{"compound": "InP", "space_group": "F-43m, cubic", "system": "periodically ordered alloy containing 1 Mg_In per 8 In lattice sites, In7MgP8 (F-43m), uncharged cell, pure shear stress on (111) along [11-2], other stresses zero", "method": "RPBE", "true (Cauchy) shear stress when sheared by 1.4% [GPa]": 0.24, "true (Cauchy) shear stress when sheared by 3.5% [GPa]": 0.60, "true (Cauchy) shear stress when sheared by 7% [GPa]": 1.17, "true (Cauchy) shear stress when sheared by 10.5% [GPa]": 1.70, "true (Cauchy) shear stress when sheared by 14% [GPa]": 2.17, "true (Cauchy) shear stress when sheared by 17.5% [GPa]": 2.58}